We ran SCAN+rVV10 on monoclinic Pd7Al3 in C2/m, No. 12 and found that its electronic DOS in a window of about ±0.2 eV centered on the Fermi energy is 0.292 states/eV per atom.
We ran r2SCAN meta-GGA on orthorhombic LaZr2Pb in Cmcm, No. 63 and found that its electronic DOS in a window of about ±0.2 eV centered on the Fermi energy is 0.831 states/eV per atom, its arithmetic mean of the Voigt and Reuss shear moduli is 32.03 GPa, its Young's modulus (Voigt–Reuss–Hill average) is 82.69 GPa, its ν_VRH is 0.291, its longitudinal acoustic velocity (polycrystalline average) is 3.768 km/s and its S-wave velocity of the polycrystalline material is 2.046 km/s.
When GdZn2Ge2 in I4/mmm (on the lattice of GdCu2Ge2) is calculated with DFT (PBEsol), the electronic DOS in a window of about ±0.2 eV centered on the Fermi energy is 0.424 states/eV per atom, the spin polarisation near the Fermi level is -21.97 % and the maximum local spin moment is 6.722 μ_B.
We ran DFT (PBEsol) on tetragonal Fr2PdF5 in P4/mmm, No. 123 (-1% biaxial strain in the (001) plane) and found that its electronic DOS in a window of about ±0.2 eV centered on the Fermi energy is 0.072 states/eV per atom, its energy relative to the unstrained structure is 1.028 meV per atom and its mean in-plane normal stress in the tension-positive convention is -0.390 GPa.